- AlGaSeTe2 in a single α-In2Se3-type layer with bottom-up stacking Te, Al, Se, Ga, Te, relaxed from a polar start, tetrahedral metal below and octahedral metal above: r2SCAN meta-GGA (remark: not checked against measurements; the polar form is unstable; another form is lower than the polar one) absolute VBM position (referenced to the vacuum above) -5.728 eV, E_CBM w.r.t. the vacuum above the top surface -4.828 eV